Simulation summary

PBEsol ΔSCF on r²SCAN+rVV10 geometries run on clean m-ZrO2(-111), surface O atom (bonded to 3 Zr, and to O of the adsorbate; 0.6 Å below the adsorbate-free surface's top heavy atom) beside adsorbed atomic O, coverage 0.75 per nm² (remark: its lab check passed, but had no case like this; less sure, as electrons probably drifted into a level that the hole pulls down) finished: E_B(O 1s) (adsorbate-free surface E_vac = 0, calibrated to one experimental line) = 537.79 eV, O 1s relative binding energy (substrate line set to zero) = 2.45 eV
r²SCAN ΔSCF on HSE06 geometries run on a-Al2O3/a-In3GaZn2O8 stack, Al atom (bonded to 3 O at 1.76 to 1.86 Å and 1 Al at 2.77 Å; 1.5 Å from the defect's centre; 2.0 Å into the amorphous Al2O3 from the interface) at an O vacancy (charge 0; 2.1 Å into the amorphous Al2O3 from the interface) in a stack (remark: atoms' shifts narrowly missed their lab check; one small model of the interface; the frozen core made Al's shifts 12% off in test molecules) finished: change in the same atom's Al 2p binding energy on introducing the defect = -0.34 eV
r²SCAN molecular dynamics run on BN (boron nitride) (F-43m, no. 216), knocked-on boron atom, bonded to 4 N, 184-atom cell at 0 K, kicked about 3° off [-1-1-1], 68° from pointing at a bonded neighbour, on a line that passes 0.2 Å from the N atom 4.7 Å ahead finished: max. KE of any other atom (E_PKA = 61.6 eV) = 26.7 eV
r²SCAN with HSE06 band edges run on orthorhombic yttrium(III) fluoride, P_i defect (remark: a lower state may be missing; the host's gap may be too narrow) finished: (0/+) charge transition level above the VBM = 5.46 eV, donor ionization energy (0/+) = 4.80 eV, acceptor ionization energy (-/0) = 6.17 eV, (-/0) charge transition level below the CBM = 4.09 eV, (3-/-) charge transition level above the VBM = 7.43 eV, (3-/-) charge transition level below the CBM = 2.83 eV